Computed values

When ZnSnF6 in #148 ((0001) in-plane biaxial strain of -3%) is calculated with PBEsol (remark: without LO-TO splitting), the highest Γ-point phonon frequency is 592 cm-1.
We ran PBEsol on V3Cu in Cmmm (remark: without LO-TO splitting) and found that its highest Γ-point phonon frequency is 282 cm-1.
We ran PET-OMat-S (machine-learned potential) on HfTiMoPd in P4mm (remark: without LO-TO splitting) and found that its highest Γ-point phonon frequency is 262 cm-1.
We ran HSE06 on RbScS2 in #194 (remark: without LO-TO splitting) and found that its highest Γ-point phonon frequency is 376 cm-1.
We ran SevenNet-l3i5 (machine-learned potential) on KRbAuBr3F in #6 (remark: without LO-TO splitting) and found that its highest Γ-point phonon frequency is 221 cm-1.
When Y3Au2In in #123 ((100) in-plane biaxial strain of +1%) is calculated with PET-OMat-S (machine-learned potential) (remark: without LO-TO splitting), the highest Γ-point phonon frequency is 152 cm-1.
We ran r²SCAN on HgZn3Se3Te in P3m1 (remark: without LO-TO splitting) and found that its highest Γ-point phonon frequency is 223 cm-1.
When Pd2Ni3In3 in #189 is calculated with r²SCAN (remark: without LO-TO splitting), the highest Γ-point phonon frequency is 242 cm-1.